r²SCAN+rVV10 gives C10H10B2N4 (P21/m, #11) a nearest neighbours (C–H) of 1.06 Å, a nearest neighbours (H–B) of 1.20 Å, a nearest neighbours (C–C) of 1.21 Å and a nearest neighbours (C–N) of 1.33 Å. DFT (r2SCAN) gives Fe3 Ge2 Si1 Ti3 (P-62m, #189) a resistivity times mean free path along worst axis of 38.7 ×10⁻¹⁶ Ω m². r²SCAN+rVV10 predicts that K4AuBr3 (Cmmm) has a formation energy of -1.5 eV/atom. r²SCAN+rVV10 gives V(SO4)F3 (Pbcn) a distance to the next valence band of 0.00 eV. DFT (r2SCAN) predicts that Ga5 Hf1 Rh6 (Cmmm, #65) has an electrons per atom (filled shells, Ga 4p) of 2.1 and a band centre from the Fermi level (filled shells, Ga 4p) of -4.55 eV. r²SCAN+rVV10 predicts that the Mössbauer signal from 121Sb nuclei in Ge1 La4 N1 Sb1 (Cmcm, #63) has an isomer shift against InSb (Sb) of 1.50 mm/s, a quadrupole coupling (Sb) of 2.76 mm/s, a field gradient Vzz (Sb) of -6.29 ×10²¹ V/m² and a field gradient's asymmetry (Sb) of 0.62. r²SCAN+rVV10 gives K2PuHfTe4 (P2/m) a volume of 34 Å³/atom. r²SCAN shifted to the HSE06 gap predicts that Ge1 Mg1 P2 (I-42d, #122) has a refractive index at 589 nm (across c) of 3.18 and a refractive index at 589 nm (along c) of 3.28.